Formula & Space group & Method & Result \\
\hline
TlAgCd$_{2}$F$_{8}$ & Pmmm & DFT-r2SCAN & imaginary part of the interband dielectric function at 0.5 eV 0.25; imaginary part of the interband dielectric function at 0.75 eV 0.32; imaginary part of the interband dielectric function at 1 eV 0.33; imaginary part of the interband dielectric function at 1.25 eV 0.29; imaginary part of the interband dielectric function at 1.5 eV 0.29; imaginary part of the interband dielectric function at 2 eV 0.18 \\
Sc$_{4}$Ag$_{3}$Ga & R$\bar{3}$m & DFT-r2SCAN & imaginary part of the interband dielectric function at 3 eV 8.1; imaginary part of the interband dielectric function at 5 eV 7.3 \\
Sc$_{5}$GaAl$_{2}$ & I4/mcm & DFT-r2SCAN & imaginary part of the interband dielectric function at 3 eV 9.4; imaginary part of the interband dielectric function at 5 eV 7.0 \\
Mg$_{2}$Ni$_{2}$H$_{5}$ & P4/mmm & DFT-r2SCAN & imaginary part of the interband dielectric function at 0.5 eV 6.8; imaginary part of the interband dielectric function at 0.75 eV 7.2; imaginary part of the interband dielectric function at 1 eV 11; imaginary part of the interband dielectric function at 1.25 eV 9.1; imaginary part of the interband dielectric function at 1.5 eV 12; imaginary part of the interband dielectric function at 2 eV 13 \\
Sn5GeSb4 & I4/mmm & r2SCAN+rVV10 & imaginary part of the interband dielectric function at 0.5 eV 63; imaginary part of the interband dielectric function at 0.75 eV 44; imaginary part of the interband dielectric function at 1 eV 82; imaginary part of the interband dielectric function at 1.25 eV 69; imaginary part of the interband dielectric function at 1.5 eV 36; imaginary part of the interband dielectric function at 2 eV 20 \\
YbMg$_{2}$Sb$_{2}$ & P$\bar{3}$m1 & r2SCAN+rVV10 & imaginary part of the interband dielectric function at 0.5 eV 5.1; imaginary part of the interband dielectric function at 0.75 eV 3.3; imaginary part of the interband dielectric function at 1 eV 2.3; imaginary part of the interband dielectric function at 1.25 eV 3.0; imaginary part of the interband dielectric function at 1.5 eV 3.0; imaginary part of the interband dielectric function at 2 eV 2.9 \\
V & Pm$\bar{3}$n & DFT-r2SCAN & imaginary part of the interband dielectric function at 3 eV 20; imaginary part of the interband dielectric function at 5 eV 6.8 \\
SrRuAs$_{2}$ & P4/nmm & DFT-r2SCAN & imaginary part of the interband dielectric function at 0.5 eV 5.2; imaginary part of the interband dielectric function at 0.75 eV 15; imaginary part of the interband dielectric function at 1 eV 7.4; imaginary part of the interband dielectric function at 1.25 eV 7.0; imaginary part of the interband dielectric function at 1.5 eV 9.2; imaginary part of the interband dielectric function at 2 eV 15 \\
YNi5Ga7 & Imm2 & DFT-r2SCAN & imaginary part of the interband dielectric function at 3 eV 17; imaginary part of the interband dielectric function at 5 eV 12 \\
ZrPd$_{2}$Zn & Pmmn & DFT-r2SCAN & imaginary part of the interband dielectric function at 0.5 eV 39; imaginary part of the interband dielectric function at 0.75 eV 31; imaginary part of the interband dielectric function at 1 eV 28; imaginary part of the interband dielectric function at 1.25 eV 22; imaginary part of the interband dielectric function at 1.5 eV 18; imaginary part of the interband dielectric function at 2 eV 20 \\
InHf$_{4}$N$_{2}$S & P$\bar{6}$m2 & DFT-r2SCAN & imaginary part of the interband dielectric function at 0.5 eV 69; imaginary part of the interband dielectric function at 0.75 eV 44; imaginary part of the interband dielectric function at 1 eV 41; imaginary part of the interband dielectric function at 1.25 eV 28; imaginary part of the interband dielectric function at 1.5 eV 19; imaginary part of the interband dielectric function at 2 eV 20 \\
BaAgAl$_{6}$ & P4/mmm & DFT-r2SCAN & imaginary part of the interband dielectric function at 3 eV 22; imaginary part of the interband dielectric function at 5 eV 3.5 \\
Y4CS3 & Cmmm & DFT-r2SCAN & imaginary part of the interband dielectric function at 3 eV 3.5; imaginary part of the interband dielectric function at 5 eV 4.8 \\
Sc4Mg3Ni & P4/mmm & DFT-r2SCAN & imaginary part of the interband dielectric function at 3 eV 9.3; imaginary part of the interband dielectric function at 5 eV 7.3 \\
IrPt$_{2}$Ga$_{8}$ & C2/m & DFT-r2SCAN & imaginary part of the interband dielectric function at 3 eV 18; imaginary part of the interband dielectric function at 5 eV 10 \\
YAl$_{2}$Sn$_{2}$ & Cmcm & DFT-r2SCAN & imaginary part of the interband dielectric function at 3 eV 14; imaginary part of the interband dielectric function at 5 eV 4.8 \\
Sr$_{2}$RuGaN & P4/mmm & DFT-r2SCAN & imaginary part of the interband dielectric function at 0.5 eV 61; imaginary part of the interband dielectric function at 0.75 eV 38; imaginary part of the interband dielectric function at 1 eV 36; imaginary part of the interband dielectric function at 1.25 eV 27; imaginary part of the interband dielectric function at 1.5 eV 19; imaginary part of the interband dielectric function at 2 eV 12 \\
La$_{2}$Ru$_{3}$Si & R$\bar{3}$m & DFT-r2SCAN & imaginary part of the interband dielectric function at 0.5 eV 80; imaginary part of the interband dielectric function at 0.75 eV 61; imaginary part of the interband dielectric function at 1 eV 47; imaginary part of the interband dielectric function at 1.25 eV 39; imaginary part of the interband dielectric function at 1.5 eV 39; imaginary part of the interband dielectric function at 2 eV 23 \\
Heusler LiAg$_{2}$Sn & - & DFT-r2SCAN & imaginary part of the interband dielectric function at 3 eV 17; imaginary part of the interband dielectric function at 5 eV 4.4 \\
Ca$_{2}$PdZn$_{3}$Ga$_{4}$ & P$\bar{4}$m2 & DFT-r2SCAN & imaginary part of the interband dielectric function at 0.5 eV 81; imaginary part of the interband dielectric function at 0.75 eV 38; imaginary part of the interband dielectric function at 1 eV 22; imaginary part of the interband dielectric function at 1.25 eV 17; imaginary part of the interband dielectric function at 1.5 eV 22; imaginary part of the interband dielectric function at 2 eV 13 \\
V2MnFe & P4/mmm & DFT-r2SCAN & imaginary part of the interband dielectric function at 0.5 eV 36; imaginary part of the interband dielectric function at 0.75 eV 48; imaginary part of the interband dielectric function at 1 eV 34; imaginary part of the interband dielectric function at 1.25 eV 21; imaginary part of the interband dielectric function at 1.5 eV 17; imaginary part of the interband dielectric function at 2 eV 18 \\
WRhIr & P2$_{1}$/m & DFT-r2SCAN & imaginary part of the interband dielectric function at 0.5 eV 68; imaginary part of the interband dielectric function at 0.75 eV 54; imaginary part of the interband dielectric function at 1 eV 49; imaginary part of the interband dielectric function at 1.25 eV 46; imaginary part of the interband dielectric function at 1.5 eV 36; imaginary part of the interband dielectric function at 2 eV 35 \\
Ca$_{2}$MgPt$_{4}$Sb$_{3}$ & P$\bar{4}$m2 & DFT-r2SCAN & imaginary part of the interband dielectric function at 3 eV 10; imaginary part of the interband dielectric function at 5 eV 6.3 \\
LaCu4Al2 & I4/mmm & DFT-r2SCAN & imaginary part of the interband dielectric function at 0.5 eV 52; imaginary part of the interband dielectric function at 0.75 eV 30; imaginary part of the interband dielectric function at 1 eV 25; imaginary part of the interband dielectric function at 1.25 eV 26; imaginary part of the interband dielectric function at 1.5 eV 26; imaginary part of the interband dielectric function at 2 eV 22 \\
YRuSi$_{2}$ & Pnma & DFT-r2SCAN & imaginary part of the interband dielectric function at 0.5 eV 54; imaginary part of the interband dielectric function at 0.75 eV 48; imaginary part of the interband dielectric function at 1 eV 37; imaginary part of the interband dielectric function at 1.25 eV 33; imaginary part of the interband dielectric function at 1.5 eV 25; imaginary part of the interband dielectric function at 2 eV 16 \\
La$_{4}$BBr$_{5}$ & C2/m & r2SCAN+rVV10 & imaginary part of the interband dielectric function at 0.5 eV 8.4; imaginary part of the interband dielectric function at 0.75 eV 1.2; imaginary part of the interband dielectric function at 1 eV 4.4; imaginary part of the interband dielectric function at 1.25 eV 5.6; imaginary part of the interband dielectric function at 1.5 eV 5.3; imaginary part of the interband dielectric function at 2 eV 3.1 \\
Ti4ZnAlC2 & P-6m2 & DFT-r2SCAN & imaginary part of the interband dielectric function at 3 eV 14; imaginary part of the interband dielectric function at 5 eV 10 \\
Ca$_{2}$CuIn$_{3}$ & Cm & DFT-r2SCAN & imaginary part of the interband dielectric function at 3 eV 11; imaginary part of the interband dielectric function at 5 eV 4.7 \\
YRuIn4 & Pmma & DFT-r2SCAN & imaginary part of the interband dielectric function at 0.5 eV 24; imaginary part of the interband dielectric function at 0.75 eV 22; imaginary part of the interband dielectric function at 1 eV 25; imaginary part of the interband dielectric function at 1.25 eV 32; imaginary part of the interband dielectric function at 1.5 eV 34; imaginary part of the interband dielectric function at 2 eV 24 \\
NbNiRuZn & F$\bar{4}$3m & DFT-r2SCAN & imaginary part of the interband dielectric function at 0.5 eV 57; imaginary part of the interband dielectric function at 0.75 eV 18; imaginary part of the interband dielectric function at 1 eV 17; imaginary part of the interband dielectric function at 1.25 eV 21; imaginary part of the interband dielectric function at 1.5 eV 32; imaginary part of the interband dielectric function at 2 eV 28 \\
Ti4Co3Ni & R-3m & DFT-r2SCAN & imaginary part of the interband dielectric function at 0.5 eV 83; imaginary part of the interband dielectric function at 0.75 eV 37; imaginary part of the interband dielectric function at 1 eV 20; imaginary part of the interband dielectric function at 1.25 eV 17; imaginary part of the interband dielectric function at 1.5 eV 16; imaginary part of the interband dielectric function at 2 eV 16 \\
Sc2Cu3Ga4 & Cmce & DFT-r2SCAN & imaginary part of the interband dielectric function at 3 eV 12; imaginary part of the interband dielectric function at 5 eV 9.3 \\